Task: estimate the HSE06 result for Al5B2P2As5 (R3m) (+3% biaxial strain in the (0001) plane).
Answer: calculated E_gap 0.95 eV

Q: What does PBE0-1/3 give for ordered Mg0.2Hg0.8Se0.2Te0.8 (R3m, rhombohedral)?
A: The calculated E_gap is 1.03 eV.

Q: What does HSE06 give for ordered Mg0.5Zn0.5Te (Pmn21, orthorhombic)?
A: The calculated E_gap is 2.60 eV.

Task: estimate the MS2 result for ordered YGa0.5Al0.5N2 (C2/m, monoclinic).
Answer: calculated E_gap 1.35 eV

Q: What does HSE06 give for ordered Ti2MnRh2AuAl1.5Ga0.5 (Fmm2, orthorhombic) (+3% strain along the [010] axis, no transverse cell relaxation)?
A: The calculated E_gap is 0.00 eV.

Task: estimate the LDA+U result for ordered SrZr0.5Ti0.5O3 (P4/mmm, tetragonal) (at the lattice parameters of Ba2ZrTiO6).
Answer: calculated E_gap 2.00 eV

Q: What does HSE06 give for Ti2Ni12Si7 (P-3, trigonal)?
A: The calculated E_gap is 0.00 eV.

Task: estimate the PBEsol result for Rb2CdGeO4 (I-4, tetragonal).
Answer: calculated E_gap 2.36 eV

Q: What does HSE12s give for Sr3SnS (Pm-3m, cubic)?
A: The calculated E_gap is 0.33 eV.

Q: What does HISS give for K3Li2Nb5O15 (P4/mbm) (-1.5% biaxial strain in the (110) plane)?
A: The calculated E_gap is 3.87 eV.
Experimentally, unstrained K3Li2Nb5O15 (P4bm) has a band gap of 3.2 eV (298 K).

Q: What does r²SCAN give for ordered YGa2Al0.5In0.5N4 (Amm2, orthorhombic)?
A: The calculated E_gap is 1.64 eV.

Q: What does B3LYP give for Cs2AuCuTe2 (C2/m, monoclinic)?
A: The calculated E_gap is 2.89 eV.

Task: estimate the N12-SX result for SrPbNb4O12 (P2/m) (on the lattice of BaSrNb4O12).
Answer: calculated E_gap 4.12 eV

Q: What does HSE06 give for SrAg6As2 (P4/mmm, tetragonal) (under an applied pressure of 3 GPa)?
A: The calculated E_gap is 0.00 eV.

Q: What does HSE06 give for Li2SnF6 (P321, trigonal) ((10-10) in-plane biaxial strain of +2%) (remark: doubtful: this method may have relaxed the cell to another structure than the given one)?
A: The calculated E_gap is 7.90 eV.

Task: estimate the rMS-RPBEl result for infinite-layer CaCuO2.
Answer: calculated E_gap 0.00 eV
In experiments on it, the band gap is 1.5 eV.

Task: estimate the HSE12s result for Ca2BiI (Imma, orthorhombic).
Answer: calculated E_gap 0.91 eV

Q: What does TM give for Al2SSe2 (I41md, tetragonal) (under an applied pressure of 1 GPa)?
A: The calculated E_gap is 2.55 eV.

Q: What does HSE06 give for ordered In0.5Al0.5Se (Cm, monoclinic)?
A: The calculated E_gap is 1.28 eV.

Q: What does HSE06 give for KYSiSe2S2 (P21, monoclinic)?
A: The calculated E_gap is 3.48 eV.

Q: What does BLYP give for LaIrH6 (R-3m, rhombohedral) (at the lattice parameters of LaCrH6) (remark: doubtful: it relaxed to a cell whose proportions differ from the given one's by over 8%)?
A: The calculated E_gap is 2.50 eV.

Task: estimate the HSE06 result for ordered Hg0.6Zn0.4S (I-4m2, tetragonal) (at the lattice parameters of Cd3Zn2S5).
Answer: calculated E_gap 1.30 eV

Task: estimate the HSE06 result for Ir4SiGe (Pmn21) (+5.4% shear strain between [100] and [001]).
Answer: calculated E_gap 0.00 eV

Task: estimate the PBEsol result for Mn3Si2Te6 (P-31c) (at 6 GPa) (remark: not the ground state).
Answer: calculated E_gap 0.00 eV